Computed values

[optB86b-vdW] La₃ScO₆ [Amm2], neutral lanthanum-site vacancy (V_La) (site 2 of 2), 30-atom supercell (remark: doubtful): total spin magnetic moment of the cell = 2.999 μB